Formula & Space group & System & Theory & Remark & Result \\
\hline
gas-phase dissociative ionization e⁻ + TiEtCl2 → TiCl2 + C2H5⁺ + 2 e⁻ & - & - & ωB97M-V//ωB97X-D3(BJ) & not checked against measurements & thermochemical threshold energy at 0 K 10.30 eV \\
a-InGaZnO$_{4}$ at a low density of 5.24 g/cm³ & - & In atom (neighbours O at 2.06, 2.13, 2.18, 2.19, 2.26 and 2.46 Å; nearest metal Zn at 2.97 Å; 5.59 Å from the defect) at an O vacancy (charge +1; the missing O was bonded to 2 In and 1 Ga; nearest metals In at 1.9 Å, In at 2.0 Å, Ga at 2.1 Å, Ga at 2.9 Å and In at 3.5 Å) & HSE06 on r2SCAN geometries & a learned potential made the glass; this form is never the stable one in HSE06 & net s spin on the atom (in its PAW sphere) 0.003 electrons; net p spin on the atom (in its PAW sphere) 0.002 electrons; net d spin on the atom (in its PAW sphere) 0.001 electrons \\
β-Si3N4(0001) with 6.0 OH and 6.0 NH per nm² & - & tetrakis(dimethylamido)hafnium adsorbed on a full inhibitor layer of bis(dimethylamino)dimethylsilane (bound by SiMe2(NMe2)2 + H* → SiC4H12N* + C2H7N; 2.0 per nm²), less one molecule per cell,, 1.50 nm² cell & optB88-vdW//r2SCAN+rVV10 & not checked against measurements; the slab has a lower form & molecular adsorption energy (negative if bound) -1.43 eV \\
gas-phase reaction Rh(CH2CHCHCH2)Cp → Rh(CH2CHCHCH)Cp + H & - & - & RPBE//PBE0-D3(BJ) & not checked against measurements & reaction enthalpy at 298 K 369.3 kJ/mol \\
surface dissociation step HfCl$_{4}$* + * → HfCl$_{3}$* + Cl* on Hf/N-terminated HfN(100) & - & - & RPBE//rev-vdW-DF2 & this method puts whole depositions too far uphill; the program warned about an electronic state & reaction energy (each species adsorbed separately) 0.53 eV \\
Cu self-adatom on Cu(100) with 25 at.% Pb in the outermost layer & - & - & transition-state theory on RPBE with r2SCAN+rVV10's prefactor & not checked against measurements; the adatom is metastable, as it's lower once it enters or rearranges the surface; the added element's arrangement is assumed; the prefactor is assumed, and may be tenfold off & rate per path of exchange with a surface atom (25 °C) 3.3e+08 s⁻¹; rate per path of exchange with a surface atom (100 °C) 2.1e+09 s⁻¹; rate per path of exchange with a surface atom (250 °C) 1.8e+10 s⁻¹; rate per path of exchange with a surface atom (400 °C) 5.9e+10 s⁻¹ \\
(2×2)-O_hcp/Ru(0001) at θ_O = 0.25 & - & C atom (in CO; bonded to O, and to Ru of the surface) of reacted W(CO)6 (split into C5O5W (on Ru) and CO (on Ru)), adsorbed at an areal density of 0.99/nm² & r2SCAN+rVV10 & other products may be lower & bond length C-O 1.15 Å; bond length C-Ru (to the surface) 1.89 Å; height above the adsorbate-free surface's top heavy atom 0.8 Å \\
Br atom adsorbed on the Mo(321) surface & - & - & detailed balance with unit sticking on r2SCAN+rVV10//rev-vdW-DF2 & the same calculation in rev-vdW-DF2 missed its lab check on binding energies & log10 of the desorption rate constant in s⁻¹ (200 °C) -33.1; log10 of the desorption rate constant in s⁻¹ (300 °C) -24.8; log10 of the desorption rate constant in s⁻¹ (400 °C) -19.1 \\
monoclinic As2Se3 & P21/c & interstitial F & HSE06 hybrid DFT & - & distance from the F atom to its nearest neighbour, As (charge +1) 1.74 Å; distance from the F atom to its nearest neighbour, As (charge -1) 1.86 Å \\
bare Si(100), with buckled dimers (p(2×2)) & - & B2H6 adsorbed, 1.18 nm² cell & transition-state theory on r2SCAN+rVV10 & - & Arrhenius activation energy of molecular desorption (250 °C) 0.35 eV; log10 of the prefactor of molecular desorption in s⁻¹ (250 °C) 15.4; log10 of the rate constant of molecular desorption in s⁻¹ (150 °C) 11.3; log10 of the rate constant of molecular desorption in s⁻¹ (250 °C) 12.1; log10 of the rate constant of molecular desorption in s⁻¹ (350 °C) 12.6; log10 of the rate constant of molecular desorption in s⁻¹ (450 °C) 13.0 \\
cyclo[CH$_{2}$CH$_{2}$CHCHCH$_{2}$CHCHCH]* → cyclo[CCH$_{2}$CH$_{2}$CHCHCHCH$_{2}$CH]* + H* on Al/Ir-terminated IrAl(110) & - & - & harmonic transition-state theory on optB88-vdW//rev-vdW-DF2 & the same calculation in rev-vdW-DF2 missed its lab check on barriers & log10 of the forward rate constant in s⁻¹ (200 °C) 8.4; log10 of the forward rate constant in s⁻¹ (300 °C) 9.2; log10 of the forward rate constant in s⁻¹ (400 °C) 9.7; log10 of the backward rate constant in s⁻¹ (300 °C, per site at unit coverages) 6.1 \\
otherwise clean Si(001)-2×1 & - & reaction SiH2* → SiH* + H* (decomposition of an adsorbed fragment; the group's H moves to a surface Si atom that is two bonds from its site) bridging the two atoms of one dimer (Si and Ge), 2.36 nm² cell & r2SCAN+rVV10 & this method missed its lab check on barriers; the path was followed in a higher electronic state & activation barrier 1.06 eV; reverse barrier 1.04 eV \\
layered hexagonal (held flat) GaN with Gd on 16.7% of the cation sites & - & clamped to the wurtzite phase's (0001) plane at 0% biaxial strain, one quasi-random Ga40Gd8N48 cell & DFT (PBEsol) & not checked against measurements & lattice constant a 3.293 Å; lattice constant c 5.195 Å \\
an isolated pair of neutral As and Tc atoms & - & lowest electronic state found, classical scattering by the repulsive part of the potential, by centre-of-mass energy & scalar-relativistic r2SCAN & not checked against measurements & momentum-transfer cross section (at 100 eV) 4.43 Å²; momentum-transfer cross section (at 300 eV) 2.81 Å²; momentum-transfer cross section (at 1000 eV) 1.51 Å²; momentum-transfer cross section (at 3000 eV) 0.810 Å² \\
one Li atom on free-standing monolayer h-BN with a single B vacancy, at 2% biaxial tension & - & - & HSE06+rVV10 on r2SCAN+rVV10 geometries & the same calculation in r2SCAN+rVV10 missed its lab check & binding energy (at its deepest site, against the free atom, positive if bound) 4.99 eV; energy relative to the free atom (at the transition state for passing through) -3.61 eV; energy relative to an adatom on the pristine sheet (at its deepest site) -4.85 eV; energy relative to an adatom on the pristine sheet (at the transition state for passing through) -3.47 eV \\
single In atom on a freestanding hexagonal-phase SiO$_{2}$ bilayer, pristine & - & - & rev-vdW-DF2 on r2SCAN+rVV10 geometries & the same calculation in r2SCAN+rVV10 missed its lab check & binding energy (at its deepest site, against the free atom, positive if bound) 0.21 eV; energy relative to the free atom (at the transition state for passing through) 1.30 eV \\
amorphous indium gallium zinc oxide with an atomic ratio of In:Ga:Zn = 4:1:1 & - & O atom (bonded to 2 In, 1 Ga and 1 Zn at 2.05 to 2.17 Å), defect-free quenched configuration #1 & HSE06 on r2SCAN geometries & such values missed their lab check; a learned potential made the glass & quadrupole coupling C_Q of ¹⁷O -2.30 MHz \\
zinc-blende ZnSe & F-43m & Co on Zn's site & r2SCAN with HSE06 band edges & this method missed its lab check on levels & zero phonon line (hole capture at charge -1) 2.22 eV; relaxation energy (hole capture at charge -1) 0.22 eV; mean phonon energy (hole capture at charge -1) 21 meV; lower bound on the Huang Rhys factor (hole capture at charge -1) 10.2; classical barrier to nonradiative capture (hole capture at charge -1) 4.69 eV; emission width at 300 K (hole capture at charge -1) 0.26 eV \\
α-Al$_{2}$O$_{3}$(0001) slab with a fluorinated surface holding 15.3 F per nm² & - & ligand transfer F* + HI → I* + HF, which hands I to a top Al atom (originally bonded to 3 O and 3 F), lateral cell area of 1.37 nm² & HSE06-D3(BJ)//r2SCAN+rVV10 & not checked against measurements & adsorption energy before reaction (negative if bound) -0.24 eV; reaction energy (from the separated reactants to the separated products) 1.54 eV; reaction energy (from the separated reactants to the adsorbed products, before desorption) 1.43 eV; desorption energy of the gaseous product 0.11 eV \\
single Cu adatom on bare hexagonal La2O3(0001) & - & not reacted with the substrate & r2SCAN+rVV10 & this method missed its lab check & binding energy against the free atom (positive if bound) 1.40 eV \\
a-SiO$_{2}$ surface at a coverage of 4.1 OH/nm² & - & band of the bend of OH bonded to Si (mixed with the Si-O stretch of OH bonded to Si; the higher in wavenumber of 2 such; one mode per cell) at the reacting site before the step O-H* + O-HfCl3* → (O)2HfCl2* + HCl (earlier: HfCl4 binds at O-H and loses Cl as HCl), lateral cell size 1.5 nm² & DFT (PBEsol) & not checked against measurements; one small patch, and a learned potential made the glass; rough, from few k-points & infrared intensity (per cell, summed over both in-plane directions) 180 km/mol \\
two-atom system of uncharged Al and Re in free space & - & lowest electronic state found, interaction energy divided by the bare nuclear Coulomb repulsion & scalar-relativistic r2SCAN & not checked against measurements; lacks spin-orbit coupling, which matters here & screening function (0.9 Å apart) 0.0114; screening function (1 Å apart) 0.00808; screening function (1.1 Å apart) 0.00569; screening function (1.2 Å apart) 0.00399; screening function (1.3 Å apart) 0.00281; screening function (1.4 Å apart) 0.00194 \\
reactant complex of the gas-phase ligand exchange Ni(CH2CHCH2)Cp + AlH(CH3)2 → NiHCp + Al(CH2CHCH2)(CH3)2 & - & multiplicity: singlet & PW6B95-D3(BJ)//ωB97X-D3(BJ) & not checked against measurements & enthalpy at 298 K relative to the separated reactants -76.9 kJ/mol \\
bare, unpassivated ($\bar{1}$11) surface of the monoclinic polymorph of ZrO$_{2}$ & - & surface Zr atom (bonded to 6 O, and to Cl of the adsorbate; 0.9 Å below the adsorbate-free surface's top heavy atom) beside the adsorbed product of the step MoO2Cl2 → MoO2Cl* + Cl*, adsorbed at an areal density of 0.75/nm² & PBEsol ΔSCF on r2SCAN+rVV10 geometries & its lab check passed, but had no case like this; the product may have lower forms; less sure for a transition metal in a compound & core-level Zr 3d5/2 binding-energy shift (relative to the substrate's own line) 0.35 eV \\